Computed values

| Formula | Symmetry | Case | Functional | Remark | Result |
|---|---|---|---|---|---|
| AlP | No. 216 | Sb substituting for Al at an intrinsic stacking fault (ISF) on (111), in the q = 0 charge state | r2SCAN (VASP) | - | Q_Bader(Sb), site nearest the fault plane 0.8 e; distance from Sb on the site closest to the fault plane to its nearest P neighbor 2.647 Å; Sb off-site displacement (site nearest the fault plane) 0.06 Å; Q_Bader(Sb), far from the fault 0.7 e; minimum Sb–P distance far from the fault plane 2.651 Å; off-center displacement of Sb far from the fault 0.03 Å |
| ZB InP | - | Ta_{In} center | r2SCAN+rVV10 with HSE06 band edges | - | highest stable charge q 2 e; lowest stable charge state 0.00 e |
| rhombohedral LiNbO3 | No. 161 | W_{Li} center | HSE | an unsure finite-size correction | E_ZPL (hole capture, initial charge +4) 3.53 eV; relaxation energy for hole capture in charge state +4 1.33 eV; mean energy of the phonons coupled to hole capture by a centre of charge +4 78 meV; Huang–Rhys factor (lower bound) for hole capture in the +4 charge state 17.0; classical barrier for nonradiative hole capture in charge state +4 0.92 eV; PL peak position for radiative hole capture by the +4 charge state 2.21 eV |
| S at the coincidence interface of Mo(001) with TiN(001) | - | one solute atom per 0.79 nm², matched at 8:9 surface cells, rotated by 45°, TiN strained by -0.7% and -0.7% | GGA-PBEsol | the same calculation in r2SCAN missed its lab check; an idealized interface, with no sites tried inside the TiN | Rice-Wang embrittlement energy per solute atom, signed negative for embrittlers and positive for cohesion enhancers, solute ending up on the Mo fracture surface -2.75 eV |
| isolated neutral Be–Tc atom pair | - | zero of energy at infinitely separated atoms, lowest electronic state obtained | scalar-relativistic Hartree-Fock | not checked against measurements | potential energy of interaction with the atoms 0.35 Å apart 1034.1 eV; potential energy of interaction with the atoms 0.4 Å apart 728.4 eV; potential energy of interaction with the atoms 0.45 Å apart 525.6 eV; potential energy of interaction with the atoms 0.5 Å apart 388.4 eV; potential energy of interaction with the atoms 0.6 Å apart 225.6 eV; potential energy of interaction with the atoms 0.7 Å apart 137.5 eV |
| isolated neutral Ne–Hf atom pair | - | lowest electronic state found, positive when Hf carries the partial positive charge | scalar-relativistic r2SCAN | - | dipole moment function μ(R) at R = 3.25 Å -0.47 D |
| dissociation of adsorbed NbBr3 into NbBr2* and Br* on Si-terminated NbSi2(10-12) | - | - | rev-vdW-DF2 | this method puts whole depositions too far uphill; the surface itself rearranges | ΔE of reaction with adsorbates at infinite separation -0.19 eV |
| an isolated pair of neutral Tc and Lu atoms | - | lowest electronic state found, spin-unrestricted | scalar-relativistic r2SCAN | spin-contaminated, so the true ground state's may differ | net number of unpaired electrons at 0.4 Å 0.00 |
| diamond cubic Si | No. 227 | nearest-neighbor S_{Si}–Vac_{Si} pair, charge -1, spin 1/2, about Cs symmetry, nucleus: Si with 4 Si at 2.36 to 2.40 Å, 4.14 Å from the atom with the most spin, mean of 2 alike | PBEsol on HSE06 geometries | not a gapped ground state in this method; sensitive to the k-mesh | spin density integrated over the atom's Voronoi cell 0.015 electrons |
| reaction Rh(cod)(Cp)* → Rh(cyclo[CCHCHCHCH])(cod)* + H* on Rh(111) precovered with 3.8 NH per nm² | - | 1.57 nm² cell, cod: 1,5-cyclooctadiene | harmonic transition-state theory on RPBE//rev-vdW-DF2 | may be too fast, as any rise to the separated fragments isn't counted; the reactant is unbound in this method, so this means little | base-10 logarithm of the forward reaction rate constant in s⁻¹ at 200 °C 6.3; base-10 logarithm of the forward reaction rate constant in s⁻¹ at 300 °C 7.4; base-10 logarithm of the forward reaction rate constant in s⁻¹ at 400 °C 8.2 |
| dissociation of adsorbed CHOH into COH* and H* on Si-terminated TaSi2(10-12) | - | - | harmonic transition-state theory on r2SCAN+rVV10//rev-vdW-DF2 | the same calculation in rev-vdW-DF2 missed its lab check on barriers; the surface itself rearranges | base-10 logarithm of the forward reaction rate constant in s⁻¹ at 200 °C 6.3; base-10 logarithm of the forward reaction rate constant in s⁻¹ at 300 °C 7.6; base-10 logarithm of the forward reaction rate constant in s⁻¹ at 400 °C 8.5; log10 of the reverse rate constant in s⁻¹ at 300 °C, per site at unit coverages 6.3 |
| SiMe3Cl adsorbed on amorphous SiO2 with 4.1 Si-CH3 per nm² | - | molecularly adsorbed at 0.69 per nm² | RPA@PBEsol//r2SCAN+rVV10 | not checked against measurements; one small patch, and a learned potential made the glass | adsorption energy (negative if bound) -0.32 eV |
| one adsorbed Cu atom at an A-type step (square microfacet) of Cu(111) with an alternating Cu–Mg step edge | - | - | GGA-PBEsol | the adatom is metastable, as it's lower once it enters or rearranges the surface; the added element's arrangement is assumed | adsorption energy difference between the foot of the step and the terrace (step minus terrace, negative if the step is favored) -0.592 eV |
| transition state of the gas-phase ligand exchange Al(CH3CH(CH3)O)(CH3)2 + SiH2Cl2 → Al(CH3CH(CH3)O)(CH3)Cl + SiH2ClCH3 | - | singlet-state reaction | ωB97X-D3(BJ) | - | d(Si–C) of the forming bond 2.10 Å; Mayer bond order of the developing silicon–carbon bond 0.73 |
| anatase-type TiO2 with Ge occupying 2 of the Ti sites in 8 formula units | - | SQS, no configurational averaging, zero stress, space group: C2/m, axes: ideal anatase cell, a ≤ b | GGA-PBEsol | the same calculation in r2SCAN+rVV10 missed its lab check | soft-mode wavenumber along a 190 1/cm; soft-mode frequency along the b axis 200 1/cm; soft-mode frequency (E ∥ c) 305 1/cm; soft-mode share of the a-axis lattice permittivity 0.19; b-axis soft-mode contribution normalized to the b-axis ionic dielectric constant 0.13; soft-mode fraction of the ionic dielectric tensor component ε_ion,cc 0.11 |
| gaseous BH(NEtMe) | - | name: (ethylmethylamido)hydridoboron | ωB97M-V//ωB97X-D3(BJ) | the ion is at best metastable | boron 2p content of the orbital containing the added electron in the relaxed negative ion 64 %; boron 2s content of the orbital containing the added electron in the relaxed negative ion 22 %; proportion of the additional electron's orbital in the relaxed negative ion not described by the free atoms' occupied shells 6 %; RMS radius of the excess-electron orbital in the relaxed anion 1.9 Å |